{"compound": "Ba2RuO2Se2", "space_group": "C2/m, #12", "method": "DFT (r2SCAN)", "Se 4p orbital occupancy per atom": 4.9, "occupied Se 4p band center relative to the valence band maximum [eV]": -2.12}
{"compound": "primitive tetragonal HoRh4B4", "method": "DFT (r2SCAN)", "Ho 5d orbital occupancy per atom": 1.9, "barycentre of the filled part of the Ho 5d band referenced to the Fermi energy [eV]": -3.64, "Rh 4d orbital occupancy per atom": 8.1, "barycentre of the filled part of the Rh 4d band referenced to the Fermi energy [eV]": -3.61, "B 2p orbital occupancy per atom": 2.4, "barycentre of the filled part of the B 2p band referenced to the Fermi energy [eV]": -4.80}
{"compound": "BaLaB12", "space_group": "Fm-3m", "method": "DFT (r2SCAN)", "Ba 5p orbital occupancy per atom": 5.9, "barycentre of the filled part of the Ba 5p band referenced to the Fermi energy [eV]": -12.99, "La 5d orbital occupancy per atom": 1.6, "barycentre of the filled part of the La 5d band referenced to the Fermi energy [eV]": -4.48, "La 4f orbital occupancy per atom": 0.2, "barycentre of the filled part of the La 4f band referenced to the Fermi energy [eV]": -2.78}
{"compound": "La2RuCu2", "space_group": "C2/m, #12", "method": "DFT (r2SCAN)", "Cu 3d orbital occupancy per atom": 9.7, "barycentre of the filled part of the Cu 3d band referenced to the Fermi energy [eV]": -3.08}
{"compound": "Y2MnIr3", "space_group": "R-3m, #166", "method": "DFT (r2SCAN)", "Y 4d orbital occupancy per atom": 2.2, "barycentre of the filled part of the Y 4d band referenced to the Fermi energy [eV]": -2.75, "Mn 3d orbital occupancy per atom": 5.6, "barycentre of the filled part of the Mn 3d band referenced to the Fermi energy [eV]": -2.91, "Ir 5d orbital occupancy per atom": 8.0, "barycentre of the filled part of the Ir 5d band referenced to the Fermi energy [eV]": -2.93}
{"compound": "La4Ni", "space_group": "I4/m, #87", "method": "DFT (r2SCAN)", "La 5d orbital occupancy per atom": 2.3, "barycentre of the filled part of the La 5d band referenced to the Fermi energy [eV]": -1.25, "La 4f orbital occupancy per atom": 0.1, "barycentre of the filled part of the La 4f band referenced to the Fermi energy [eV]": -1.00, "Ni 3d orbital occupancy per atom": 8.8, "barycentre of the filled part of the Ni 3d band referenced to the Fermi energy [eV]": -1.84}
{"compound": "Sc4Ir2In5", "space_group": "P2/m, #10", "method": "DFT (r2SCAN)", "Sc 3d orbital occupancy per atom": 1.9, "barycentre of the filled part of the Sc 3d band referenced to the Fermi energy [eV]": -2.12, "Ir 5d orbital occupancy per atom": 8.0, "barycentre of the filled part of the Ir 5d band referenced to the Fermi energy [eV]": -2.83, "In 5s orbital occupancy per atom": 1.2, "barycentre of the filled part of the In 5s band referenced to the Fermi energy [eV]": -5.64}
{"compound": "LaCo2Ge2", "space_group": "P4/nmm", "method": "DFT (r2SCAN)", "Ge 4s orbital occupancy per atom": 1.4, "barycentre of the filled part of the Ge 4s band referenced to the Fermi energy [eV]": -8.81, "Ge 4p orbital occupancy per atom": 3.0, "barycentre of the filled part of the Ge 4p band referenced to the Fermi energy [eV]": -3.09}
{"compound": "LaFePdSb2", "space_group": "P2_1/m, #11", "method": "DFT (r2SCAN)", "La 5d orbital occupancy per atom": 2.2, "barycentre of the filled part of the La 5d band referenced to the Fermi energy [eV]": -2.57, "La 4f orbital occupancy per atom": 0.2, "barycentre of the filled part of the La 4f band referenced to the Fermi energy [eV]": -1.66, "Fe 3d orbital occupancy per atom": 6.8, "barycentre of the filled part of the Fe 3d band referenced to the Fermi energy [eV]": -2.46}
{"compound": "In3O4F", "space_group": "Cc, #9", "method": "DFT (r2SCAN)", "F 2p orbital occupancy per atom": 5.5, "occupied F 2p band center relative to the valence band maximum [eV]": -4.36}
{"compound": "Zr3CoIr2Al3", "space_group": "P-62m, #189", "method": "DFT (r2SCAN)", "Al 3p orbital occupancy per atom": 2.3, "barycentre of the filled part of the Al 3p band referenced to the Fermi energy [eV]": -3.10}
{"compound": "Zr3Ni3Sb4", "space_group": "I-43d", "method": "DFT (r2SCAN)", "Sb 5p orbital occupancy per atom": 3.7, "occupied Sb 5p band center relative to the valence band maximum [eV]": -3.43}
{"compound": "LaScPt2Zn", "space_group": "I-4m2, #119", "method": "DFT (r2SCAN)", "Pt 5d orbital occupancy per atom": 9.0, "barycentre of the filled part of the Pt 5d band referenced to the Fermi energy [eV]": -3.64, "Zn 3d orbital occupancy per atom": 10, "barycentre of the filled part of the Zn 3d band referenced to the Fermi energy [eV]": -7.36}
{"compound": "RbHgScTe3", "space_group": "Cmcm, #63", "method": "r²SCAN+rVV10", "Te 5s orbital occupancy per atom": 1.8, "occupied Te 5s band center relative to the valence band maximum [eV]": -11.03, "Te 5p orbital occupancy per atom": 4.8, "occupied Te 5p band center relative to the valence band maximum [eV]": -2.28}
{"compound": "PuIrIn5", "space_group": "P4/mmm", "method": "DFT (r2SCAN)", "In 5s orbital occupancy per atom": 1.0, "barycentre of the filled part of the In 5s band referenced to the Fermi energy [eV]": -5.68, "In 5p orbital occupancy per atom": 1.8, "barycentre of the filled part of the In 5p band referenced to the Fermi energy [eV]": -3.18}
{"compound": "PrMnSi", "space_group": "P4/nmm, #129", "method": "DFT (r2SCAN)", "Pr 5d orbital occupancy per atom": 2.3, "barycentre of the filled part of the Pr 5d band referenced to the Fermi energy [eV]": -2.08, "Mn 3d orbital occupancy per atom": 5.5, "barycentre of the filled part of the Mn 3d band referenced to the Fermi energy [eV]": -3.39, "Si 3p orbital occupancy per atom": 3.3, "barycentre of the filled part of the Si 3p band referenced to the Fermi energy [eV]": -2.69}